Simulation summary

threefold N beside Nb in HfO2, 2 nm on 1.17 nm of SiO2 by PBEsol -> equivalent oxide thickness 1.62 nm